PBE0-D3(BJ)//ωB97X-D3(BJ) run on the gas-phase dissociative ionization e⁻ + Te(SMe)2 → Te(SMe) + SMe⁺ (rearranged) + 2 e⁻ (remark: not checked against measurements) finished: Eth (thermochemical, 0 K) = 10.13 eV
RPBE//r2SCAN+rVV10 run on H-terminated Ge(111) (one H per surface Ge atom), etch step (*Ge)GeHF2 → *GeF + GeHF(g) (GeHF leaving), 1.25 nm² surface cell (remark: r2SCAN+rVV10 missed its lab check on barriers; the saddle covers only part of the step) finished: Ea = 1.33 eV, effective activation energy Ea,eff (largest rise from any state to any subsequent state, desorption included) = 1.33 eV
harmonic transition-state theory on optB88-vdW//rev-vdW-DF2 run on reaction Al(CH3CH(CH2)CH3)(hfac)* → Al(CH3CH(CH2)CH3)* + hfac* on Al/Cu-terminated θ-CuAl2(101), hfac: hexafluoroacetylacetonate (remark: the same calculation in rev-vdW-DF2 missed its lab check on barriers; the surface itself rearranges; the saddle has no imaginary mode on a rigid slab) finished: base-10 logarithm of the per-site reverse rate constant in s⁻¹ at 300 °C and unit coverages = 10.2
ωB97M-V without VV10//ωB97X-D3(BJ) run on gaseous Cu(hfac)2, name: bis(hexafluoroacetylacetonato)copper finished: μ = 0.00 D
RPBE//rev-vdW-DF2 run on decomposition of Ta(CH₃)₃Cl₂* to Ta(CH₂)(CH₃)₂Cl₂* + H* over aluminum-terminated Al₃Ta(110) with preadsorbed chlorine (7.2 atoms/nm²), surface cell area 1.4 nm² (remark: the surface itself rearranges; the layer rearranges into a lower form than its reference; the layer has a lower arrangement that the search missed; counts from the reactant's rearranged layer; may include a further rebuilding of the surface; a lower path may have been missed; the reactant is unbound in this method, so this means little) finished: activation barrier relative to the adsorbed reactant = 2.20 eV
r2SCAN on r2SCAN+rVV10 geometries run on clean Co(0001), adsorbed product of the step TaCl5 → TaCl4* + Cl*, θ = 1.19 nm⁻² (remark: the product may have lower forms) finished: post-adsorption work function φ = 4.76 eV
HISS run on silicon on the gallium site near the interface of Si₃N₄ on polar-face Al₀.₂₅Ga₀.₇₅N, 3.2 Å deep in Al₀.₂₅Ga₀.₇₅N, measured from interface 1, its cation face (0001) adjoining Si₃N₄ (remark: one site in one model; shallow levels aren't counted) finished: energetically favoured charge state with EF at the top of the Al₀.₂₅Ga₀.₇₅N valence band = 1 e, equilibrium charge state with EF at the conduction band edge of Al₀.₂₅Ga₀.₇₅N = -1 e
TASK on r2SCAN geometries run on Zn₂SnO₄ (P₄₁₂₂) doped with 3.1×10^21 cm^-3 W on Sn sites (25% substitution), without spin-orbit coupling, periodic arrangement of neutral dopant atoms, undoped bulk r2SCAN cell dimensions (remark: not checked against measurements) finished: mean energy of the minority-spin W d level in the conduction band relative to the VBM = 5.57 eV, bottom of the W d level in the conduction band in the minority-spin channel, referenced to the valence band maximum = 4.91 eV, top of the spin-minority W d states lying in the conduction band relative to the valence band maximum = 6.44 eV, occupancy of the minority-spin W d resonance in the conduction band = 0.0 %, fraction on the tungsten atom of the minority-spin W d level in the conduction band = 63 %
PBEsol run on W [Im3̄m, no. 229], W-site Re at an edge dislocation with b ∥ ⟨100⟩, Burgers vector b = ⟨100⟩, ξ = ⟨011⟩, glide on (011), linear defect density of 1 per 8.9 Å finished: distance between Re and its closest neighboring atom at the core = 2.54 Å, Löwdin charge on Re at the dislocation core = 0.17 e, distance from the dislocation core center to the most stable site = 1.7 Å, percentage excess in Voronoi volume at its preferred site in the pristine core = -5.7 %
rev-vdW-DF2//r2SCAN+rVV10 run on otherwise H-terminated Ge(001)-(2×1), reaction Cl* + H* → HCl(g) (recombinative desorption) at neighbouring atoms of two dimers in one row (Ge-Cl and Si-H), 2.56 nm² surface cell (remark: not checked against measurements) finished: reaction energy to the separated products = 2.29 eV
HSE06 run on interstitial C near the interface of nitrided SiO2 on the polar faces of 4H-SiC, 0.6 Å into the amorphous SiO2 from interface 2, the C face, (000-1), of 4H-SiC against nitrided SiO2, bonded to 1 C + 1 O at charge +2, bonded to 1 C + 1 O + 1 Si at charge -2 (remark: one site in one model; one charge is only metastable; includes a wider rearrangement of the stack; the defect moves or rebonds away from this site; this method missed its lab check; includes rebonding) finished: E_opt(-2 → -1) above EV of 4H-SiC = 3.39 eV, energy gained by relaxing the defect in charge state -1 from the geometry of charge state -2 = 0.87 eV, configuration coordinate displacement ΔQ for the -1/-2 transition = 4.0 amu^½ Å
r2SCAN+rVV10 run on α-cristobalite SiO2(101) with 4.9 single silanols per nm², loss peak (mostly the O-H stretch of weakly hydrogen-bonded OH bonded to Si; the lower in wavenumber of 2 such) in the infrared difference spectrum (after less before, reacting groups only, field normal to the surface, 20 cm-1 line width) of the step O-H* + HfCp2Cl2 → O-Hf(C5H5)2Cl* + HCl, 1.6 nm² cell (remark: not checked against measurements; the product may have lower forms) finished: integrated IR intensity of a single line as high as the loss peak, per cell = 67 km/mol